Simulation summary

H-terminated Si0.5Ge0.5(100)-(2×1) with one H per dimer atom, etch step (*Si)SiH3 + *Ge-H → *Si-*Ge + SiH4(g) (SiH4 leaving, with a neighbour's H; once the site has reacted with 2 H2), initial-state bond distances at the Si site: 1.48, 1.49 and 1.49 Å to H, 2.35 Å to another Si, with the 2.35 Å bond breaking, surface cell of 1.22 nm²; r2SCAN+rVV10 (remark: one random arrangement of the alloy); Si-H distance at the transition state (a bond that the reaction forms): 1.56 Å; germanium–hydrogen separation in the transition state for the bond that breaks: 2.13 Å; TS bond distance of the Si–Si bond cleaved in the reaction: 3.27 Å; lower-bound value of the transition structure's imaginary frequency: 246 1/cm
AlN, Sc-N pair (Sc_Al–N_i), lowest formation energy configuration for each q; HSE06 (remark: not checked against measurements); P_min (q = +1, EF at VBM), lowest principal value of the elastic dipole tensor Pij (P > 0 for expansion): 19.9 eV; elastic dipole P_mid (intermediate eigenvalue, positive for outward expansion of the crystal), charge +1, EF = VBM: 20.1 eV; largest elastic dipole eigenvalue at charge +1, Fermi energy at the valence-band maximum (positive if the lattice expands): 30.5 eV
interstitial Fe in amorphous HfO2, charge -1, Fermi level at the gap centre, ⟨lowest-energy site⟩ averaged over the simulation cells; r2SCAN+rVV10 on r2SCAN geometries (remark: not checked against measurements; a learned potential made the glass; charge or spin leaves the guest in some cells; the glass settled further in some cells); formation energy in the Fe-rich limit (bulk Fe reference): 3.85 eV; insertion energy relative to an isolated Fe atom: -1.03 eV
AuAl2 [Fm-3m], isolated [110] nanowire with a diameter of 1.07 nm, made, modeled as a periodic Al14Au7 cell of 21 atoms; PBEsol on rescaled r2SCAN geometries (remark: not checked against measurements; partly reconstructed from the ideal cut); excess energy with respect to bulk at 0 K: 0.615 eV per atom; surface excess energy based on nominal area at 0 K: 1.46 J m-2